Simulation summary

1. ScRu2P2(1 0 0) surface (I4/mmm), slab thickness = 4.0 Å: DFT-LDA N(E) within ~0.2 eV of E_F 0.836 states/eV per atom
2. SnGe4 (C2/m), Vac_Ge^{×} (site 3 of 4), 30-atom cell, Sn-rich growth conditions: PET-MAD-S 1.6 (machine-learned potential) ΔE_f 2.52 eV
3. SrRh6Sb3As (P-6m2), Ru substituting for Rh (11-fold site), 1 in 18: GGA-PBEsol N(E) within ~0.4 eV of E_F 0.468 states/eV per atom
4. Sr2CaGa2Ge2 (Immm): HSE (remark: doubtful: it includes the strain energy of another functional's geometry) formation energy per atom -0.60 eV per atom
5. LuIrAl (P-62m), Sn_Al, 16.7% Sn-doped: OFR2 N(E) within ~0.4 eV of E_F 0.597 states/eV per atom
6. CoTeO3 (Pnma): GGA-PBEsol (remark: not the ground state) magnetization M 0.60 μB per atom
7. Li2ReBr6 (P-31m), isolated sheet, 1L nanosheet: HSE (remark: not the ground state) electron affinity 4.63 eV
8. MgPtAgGa(1 1 0) surface (F-43m), slab thickness = 8.9 Å: GGA-PBEsol E_vac − E_F 4.46 eV